DFT results

Within r²SCAN, orthorhombic NbCo₆Ti₅ (Cmmm, #65) is found to have a volume per atom of 13.5 Å^3/atom. Within r²SCAN, orthorhombic Ge₅Si₄C (Imm2, #44) (-3% biaxial strain in the (001) plane) is found to have a lattice parameter a of 3.645 angstrom, a b lattice parameter of 3.688 angstrom, a lattice parameter c of 27.43 angstrom, a ρ of 4.391 g/cm³, a mean nearest-neighbor separation of 2.257 angstrom and a smallest first-neighbour distance of germanium of 2.144 angstrom. Within MS-B86bl, rhombohedral In₆AlP₅Sb₂ (R3m, #160) (-2.4% biaxial strain in the (0001) plane) is found to have an E_strained − E_unstrained of 12.76 meV/atom and a mean in-plane stress (negative in compression) of -3.072 GPa. monoclinic Zr₃RuSi₃ (C2/m, #12) was studied in PBEsol, where its volume per atom equals 16.8 Å^3/atom.